{"compound": "gas-phase ion-pair formation e⁻ + P(SMe)3 → P(SMe)2⁺ + SMe⁻ + e⁻", "method": "B2GP-PLYP-D3(BJ)//ωB97X-D3(BJ)", "remark": "not checked against measurements", "0 K thermochemical limit for the reaction [eV]": 7.54}
{"compound": "the gas-phase dissociative electron attachment e⁻ + SeMe(OtBu) → SeMe + OtBu⁻", "method": "CCSD(T)//ωB97X-D3(BJ)", "remark": "not checked against measurements", "0 K thermochemical limit for the reaction [eV]": 0.50}
{"compound": "gas-phase dissociative electron attachment e⁻ + Rh(iPr-amd)(C2H4) → Rh(C2H4)⁻ + iPr-amd", "system": "iPr-amd: N,N'-diisopropylacetamidinato", "method": "B2GP-PLYP-D3(BJ)//ωB97X-D3(BJ)", "remark": "not checked against measurements", "0 K thermochemical limit for the reaction [eV]": 3.17}
{"compound": "gas-phase dissociative electron attachment e⁻ + SePhCl → SeCl⁻ + Ph", "method": "r2SCAN-D4//ωB97X-D3(BJ)", "remark": "not checked against measurements", "0 K thermochemical limit for the reaction [eV]": 0.58}
{"compound": "gas-phase dissociative ionization e⁻ + In(SiMe3)Cl2 → InCl2⁺ + SiMe3 + 2 e⁻", "method": "CCSD(T)//ωB97X-D3(BJ)", "remark": "not checked against measurements", "0 K thermochemical limit for the reaction [eV]": 10.99}
{"compound": "gas-phase dissociative ionization e⁻ + Nb(NtBu)Cl → NbCl⁺ + NtBu + 2 e⁻", "method": "CCSD(T)//ωB97X-D3(BJ)", "remark": "not checked against measurements; some of this molecule's thresholds have a large triples correction", "0 K thermochemical limit for the reaction [eV]": 12.90}
{"compound": "gas-phase dissociative electron attachment e⁻ + MoO2H(iPr-amd) → MoO2(iPr-amd)⁻ + H", "system": "iPr-amd: N,N'-diisopropylacetamidinato", "method": "r2SCAN-D4//ωB97X-D3(BJ)", "remark": "not checked against measurements", "0 K thermochemical limit for the reaction [eV]": 1.48}
{"compound": "the gas-phase dissociative ionization e⁻ + TaCl3(OiPr)2 → TaCl3(OiPr)⁺ + OiPr + 2 e⁻", "method": "ωB97M-V//ωB97X-D3(BJ)", "remark": "not checked against measurements", "0 K thermochemical limit for the reaction [eV]": 10.61}
{"compound": "gas-phase ion-pair formation e⁻ + SeCl(NHtBu) → Se(NHtBu)⁺ + Cl⁻ + e⁻", "method": "B2GP-PLYP-D3(BJ)//ωB97X-D3(BJ)", "remark": "not checked against measurements", "0 K thermochemical limit for the reaction [eV]": 6.63}
{"compound": "gas-phase dissociative electron attachment e⁻ + PtCl2(cod) → PtCl(cod)⁻ (rearranged) + Cl", "system": "cod: 1,5-cyclooctadiene", "method": "r2SCAN-D4//ωB97X-D3(BJ)", "remark": "not checked against measurements", "0 K thermochemical limit for the reaction [eV]": 2.07}
{"compound": "gas-phase dissociative ionization e⁻ + AsMe2(NEt2) → AsMe(NEt2)⁺ + CH3 + 2 e⁻", "method": "ωB97M-V//ωB97X-D3(BJ)", "remark": "not checked against measurements", "0 K thermochemical limit for the reaction [eV]": 8.79}
{"compound": "gas-phase dissociative electron attachment e⁻ + Pd(NH2)(hfac) → Pd(hfac) + NH2⁻", "system": "hfac: hexafluoroacetylacetonato", "method": "B2GP-PLYP-D3(BJ)//ωB97X-D3(BJ)", "remark": "not checked against measurements", "0 K thermochemical limit for the reaction [eV]": 1.44}
{"compound": "gas-phase dissociative ionization e⁻ + WO2H(OiPr) → W(O)H(OiPr) + O⁺ + 2 e⁻", "method": "CCSD(T)//ωB97X-D3(BJ)", "remark": "not checked against measurements; a large triples correction", "0 K thermochemical limit for the reaction [eV]": 20.98}
{"compound": "gas-phase ion-pair formation e⁻ + ScCl2(OSiMe3) → ScCl(OSiMe3)⁺ (rearranged) + Cl⁻ + e⁻", "method": "ωB97M-V//ωB97X-D3(BJ)", "remark": "not checked against measurements", "0 K thermochemical limit for the reaction [eV]": 7.74}
{"compound": "the gas-phase dissociative electron attachment e⁻ + SnH3(NEt2) → SnH3 + NEt2⁻", "method": "CCSD(T)//ωB97X-D3(BJ)", "remark": "not checked against measurements", "0 K thermochemical limit for the reaction [eV]": 1.89}
{"compound": "gas-phase dissociative electron attachment e⁻ + MnCp(CO)(NH3) → MnCp(NH3)⁻ (as loosely held pieces) + CO", "method": "PBE0-D3(BJ)//ωB97X-D3(BJ)", "remark": "not checked against measurements; a ground state's spin is unsure", "0 K thermochemical limit for the reaction [eV]": 0.50}
{"compound": "gas-phase ion-pair formation e⁻ + Nb(tBu)Cl4 → Nb(tBu)Cl3⁺ + Cl⁻ + e⁻", "method": "ωB97M-V//ωB97X-D3(BJ)", "remark": "not checked against measurements", "0 K thermochemical limit for the reaction [eV]": 6.38}
{"compound": "gas-phase dissociative ionization e⁻ + Te(SMe)2 → Te(SMe) + SMe⁺ (rearranged) + 2 e⁻", "method": "ωB97M-V//ωB97X-D3(BJ)", "remark": "not checked against measurements", "0 K thermochemical limit for the reaction [eV]": 9.95}
{"compound": "gas-phase dissociative electron attachment e⁻ + VCl3(SMe) → VCl3 + SMe⁻", "method": "CCSD(T)//ωB97X-D3(BJ)", "remark": "not checked against measurements; some of this molecule's thresholds have a large triples correction", "0 K thermochemical limit for the reaction [eV]": 0.74}
{"compound": "gas-phase dissociative ionization e⁻ + Se(NMe2)(OH) → Se(OH) + NMe2⁺ (rearranged) + 2 e⁻", "method": "ωB97M-V//ωB97X-D3(BJ)", "remark": "not checked against measurements", "0 K thermochemical limit for the reaction [eV]": 7.97}
{"compound": "gas-phase dissociative ionization e⁻ + PMe2(SiMe3) → PMe(SiMe3)⁺ (rearranged) + CH3 + 2 e⁻", "method": "CCSD(T)//ωB97X-D3(BJ)", "remark": "not checked against measurements", "0 K thermochemical limit for the reaction [eV]": 10.10}
{"compound": "gas-phase ion-pair formation e⁻ + Mg(NMe2)(OH) → Mg(OH)⁻ + NMe2⁺ (rearranged) + e⁻", "method": "B2GP-PLYP-D3(BJ)//ωB97X-D3(BJ)", "remark": "not checked against measurements", "0 K thermochemical limit for the reaction [eV]": 7.52}
{"compound": "gas-phase dissociative electron attachment e⁻ + Ti(MeCp)H3 → TiH3 + MeCp⁻", "method": "B2GP-PLYP-D3(BJ)//ωB97X-D3(BJ)", "remark": "not checked against measurements", "0 K thermochemical limit for the reaction [eV]": 2.52}
{"compound": "gas-phase dissociative electron attachment e⁻ + AsH(NEtMe)2 → As(NEtMe)2 + H⁻", "method": "r2SCAN-D4//ωB97X-D3(BJ)", "remark": "not checked against measurements", "0 K thermochemical limit for the reaction [eV]": 2.06}